DFT results

harmonic transition-state theory on optB88-vdW//rev-vdW-DF2 run on reaction Hf(N(CH3)2)3Cp(NH)* → Hf(N(CH3)2)3(Cp)* + NH* on Hf/N-terminated HfN(100) (remark: the same calculation in rev-vdW-DF2 missed its lab check on barriers; a much lower path may exist) finished: log10 of the forward rate coefficient in s⁻¹ at 200 °C = -21.0, log10 of the forward rate coefficient in s⁻¹ at 300 °C = -15.0, log10 of the forward rate coefficient in s⁻¹ at 400 °C = -10.8, log10 of the reverse rate constant in s⁻¹ at 300 °C, per site at unit coverages = 1.8
harmonic transition-state theory on optB88-vdW//rev-vdW-DF2 run on MoO2F2(ads) → MoO2F(ads) + F(ads) on Mo(110) at a Si precoverage of 10.7 nm⁻², A = 1.12 nm² (remark: the same calculation in rev-vdW-DF2 missed its lab check on clean surfaces' barriers; the surface itself rearranges; an adsorbed state may be short-lived; no saddle, as the path falls straight to the products; may be too fast, as any rise to the separated fragments isn't counted) finished: log10 of the forward rate coefficient in s⁻¹ at 200 °C = 11.8, log10 of the forward rate coefficient in s⁻¹ at 300 °C = 12.0, log10 of the forward rate coefficient in s⁻¹ at 400 °C = 12.1
harmonic transition-state theory on optB88-vdW//rev-vdW-DF2 run on NH2* → NH* + H* on Ir(111) at a NH precoverage of 7.8 nm⁻², A = 1.03 nm² (remark: the same calculation in rev-vdW-DF2 missed its lab check on clean surfaces' barriers; the layer has a lower arrangement that the search missed; the barrier may be far too high, as the path may not begin at the reactant's lowest pose; the barrier may be too low, as DFT didn't follow the whole path) finished: log10 of the forward rate coefficient in s⁻¹ at 200 °C = -4.5, log10 of the forward rate coefficient in s⁻¹ at 300 °C = -1.5, log10 of the forward rate coefficient in s⁻¹ at 400 °C = 0.5, log10 of the reverse rate constant in s⁻¹ at 300 °C, per site at unit coverages = 2.8
harmonic transition-state theory on rev-vdW-DF2 run on reaction Ru(EtCp)(dmpd)* → Ru(CH3C(CH2)CHC(CH2)CH2)(EtCp)* + H* on Ru(10-15) precovered with 11.8 H per nm², 1.69 nm² cell, dmpd: 2,4-dimethylpentadienyl (remark: this method missed its lab check on clean surfaces' barriers; may be too fast, as any rise to the separated fragments isn't counted) finished: log10 of the forward rate coefficient in s⁻¹ at 200 °C = 6.9, log10 of the forward rate coefficient in s⁻¹ at 300 °C = 8.0, log10 of the forward rate coefficient in s⁻¹ at 400 °C = 8.7, common logarithm of the reaction probability per surface collision from the gas phase at 300 °C, layer blocking not included = 0.0